orthorhombic CaO3Ti | G₀W₀@r2SCAN | calculated G0W0+SOC direct band gap: 4.28 eV | calculated energy difference between the lowest direct and fundamental quasiparticle gaps (G₀W₀ including spin–orbit coupling): 0.00 eV
Ag2MnSe4Si [No. 31] | HSE | calculated minimum direct energy gap: 1.98 eV
As2CuO6 [No. 12] | r2SCAN+U | D_calc: 5.76 g/cm3 | decomposition energy (negative if stable): -16 meV per atom
Sn3O4 [P21/c] | r2SCAN+rVV10 | D_calc: 6.18 g/cm3 | decomposition energy (negative if stable): 25 meV per atom | cohesive energy of the solid: 4.76 eV atom⁻¹